Calculated properties

We ran optB88-vdW//rev-vdW-DF2 on the reaction H2* → 2 H* on Rh(111) precovered with 4.0 CHC per nm² (1.01 nm² cell) (remark: the same calculation in rev-vdW-DF2 missed its lab check on clean surfaces' barriers; the surface itself rearranges; an adsorbed state may be short-lived) and found that its activation barrier from the adsorbed reactant is 0.00 eV.